Al6P2AsSb3 [P3m1] / HSE06 / electron effective mass: 0.37 m_e